First-principles data

KFeCl3 (space group C2/m)
functional: LDA
net magnetization: 0.8 Bohr magnetons per atom

CoPd2(001) (space group I4/mmm), film thickness 22.2 Å
functional: HSE06
WF: 4.7 eV

NdSF (space group P4/nmm)
functional: r2SCAN
net magnetization: 1.0 Bohr magnetons per atom

PtAgCuAl3 (space group Pmm2), manganese dopant on a copper site, 1 in every 4 substituted
functional: HISS
N(E) within ~0.4 eV of E_F: 0.340 states/eV per atom
spin polarization ratio near the Fermi energy: -2.46 %
net magnetic moment of the simulation cell (spin only): 4.082 Bohr magnetons
maximum local spin moment: 4.274 Bohr magnetons

ScRh4(110) (space group I4/m), film thickness 8.6 Å
functional: HSE06
calculated electronic band gap: 0.0 eV

MgLa2N2 (space group I4/mmm)
functional: rMS-RPBEl
N(E) within ~0.4 eV of E_F: 0.353 states/eV per atom

Sc2Pt2Ga (space group Immm), germanium dopant on a gallium site, 1 in every 6 substituted
functional: vdW-DF3-opt2
N(E) within ~0.4 eV of E_F: 0.675 states/eV per atom

WTiO4 (space group I4_1md)
functional: r2SCAN
calculated electronic band gap: 0.0 eV

W (space group Im-3m)
functional: r2SCAN
N(E) within ~0.4 eV of E_F: 0.429 states/eV per atom

ordered CsZn0.25Cd0.75As (space group I-42m)
functional: HSE06
energy relative to the composition-weighted average of CsCdAs and CsZnAs in their P4/nmm forms: 7.546 meV per atom

NbPdSi(10-10) (space group P-62m), film thickness 9.2 Å
functional: HSE06
calculated electronic band gap: 0.0 eV

TiV2, (110) film, about 9 Å thick, with Zr for the outermost Ti
functional: HSE06
N(E) within ~0.2 eV of E_F: 1.101 states/eV per atom

La2AgSi(010) (space group P2_1/m), film thickness 6.6 Å
functional: r2SCAN
N(E) within ~0.2 eV of E_F: 1.027 states/eV per atom

MnAl2 (space group Cmcm), Tl substituting for Al (next to 6 Al and 6 Mn), 1 in 24
functional: PBEsol
remark: not the ground state
N(E) within ~0.4 eV of E_F: 0.543 states/eV per atom
spin polarization ratio near the Fermi energy: -31.53 %
net magnetic moment of the simulation cell (spin only): 20.05 Bohr magnetons
maximum local spin moment: 1.939 Bohr magnetons

CaCu4In (space group F-43m), neutral calcium on the indium site, 24-atom simulation cell
functional: LDA
N(E) within ~0.4 eV of E_F: 0.379 states/eV per atom

BiAs7Se12 (space group Pm)
functional: PET-OMAD-S (machine-learned potential)
average volume per atom: 24 Å³/atom

Ag2CuSnSe4(100) (space group I-42m), film thickness 11.4 Å
functional: r2SCAN+D3(BJ)
WF: 5.1 eV

Ir2BiSbSe2 (space group P21)
functional: HSE06
average distance between Bi and its 4 nearest neighbours: 2.678 Å
average distance between Sb and its 4 nearest neighbours: 2.618 Å

TaNiTe2 (space group Pmna)
functional: rVV10
average volume per atom: 23 Å³/atom

YFe2BSi (space group I4mm), (100) surface, 5.6 Å film
functional: HSE06
remark: doubtful
spin polarization ratio near the Fermi energy: 11.90 %

Ta2Ru3Si2 (space group R3m), nickel dopant on a ruthenium site (site 1 of 3), 1 in every 12 substituted
functional: BLYP
remark: doubtful: the moment doesn't fit the electron count, so bands are partly filled on this k-mesh
calculated largest spacing between adjacent energy levels near the Fermi level: 0.273 eV
calculated E_gap (HOMO-LUMO): 0.000 eV

K2BC3N3(010) (space group Fdd2), film thickness 10.0 Å
functional: LDA
remark: doubtful: it includes the strain energy of another functional's geometry
specific surface energy: 0.3 J/m^2

Au7InSn2Sb2 (space group Fmmm), silver dopant on a gold site (6-fold site), 1 in every 14 substituted
functional: rev-vdW-DF2
N(E) within ~0.4 eV of E_F: 0.444 states/eV per atom

VCo8 (space group I4/mmm), neutral H interstitial, 27-atom cell, V-rich
functional: r2SCAN+rVV10
remark: doubtful
energy of formation: 0.2 eV